ordered Mg0.5Zn0.125Cd0.375Te (space group C2) was studied in SCAN+rVV10 (remark: doubtful: it includes the strain energy of another functional's geometry), where its alloy formation enthalpy from the I-42d parent compounds MgZnTe2 and MgCdTe2 equals 3.032 meV per atom.